| formula | space group | case | method | remark | result |
|---|---|---|---|---|---|
| BiSbSeTe2 | Cm | Br at the Te position (site 1 of 4), 1 in 12 | PBE+D3(BJ) | - | lattice parameter along the a axis 7.377 Å; unit-cell edge length b 4.319 Å; c lattice constant 19.48 Å; average distance from the dopant site to its 3 nearest neighbors 3.068 Å; relative change in mean atomic volume 0.342 % |
| GeO8SiSn2 | Immm | neutral Sn vacancy, 24-atom cell | PBE | - | mean outward NN displacement Δr around the defect 0.092 Å; max. displacement of host atoms 0.147 Å |
| C3TaTiW | P3m1 | (11-20) slab, 4.6 Å film | PBEsol | - | calculated electronic band gap 0.0 eV |
| GePbSiSn | Pmm2 | - | r²SCAN+SOC | - | DOS near E_F (about ±0.4 eV) 0.185 states/eV per atom |
| PdPb2 | I4/mcm | (101) surface, 6.8 Å film | PBE | doubtful | DOS near E_F (about ±0.2 eV) 0.701 states/eV per atom |
| Si2CGe | R3m | - | PBE | - | average volume per atom 15 Å3/atom |
| PtSi2Ti | Pmn21 | (010) slab, 11.2 Å film | revPBE | - | work function 3.8 eV |
| Cl3Li2Mo6P3 | Pm | neutral Mo vacancy (site 2 of 6), 28-atom cell, from the pure elements | LDA | doubtful: it includes the strain energy of another functional's geometry | defect formation enthalpy ΔH_f 1.1 eV |
| NbS2Sn | P63/mmc | Al at the Sn position, 1 in 8 | revTPSS | doubtful: it includes the strain energy of another functional's geometry | energy of substitution 0.5 eV |
| PdPtSe2Te2 | - | 2D form | PBE | doubtful | conduction band minimum below the vacuum level 3.8 eV |
| CoPW | Pnma | (010) slab, 5.6 Å film | PBE | - | surface energy σ 2.4 J/m^2 |
| CaN2 | I4/mmm | neutral Ca vacancy, 24-atom cell, N-rich | PBE | - | defect formation enthalpy ΔH_f 0.8 eV |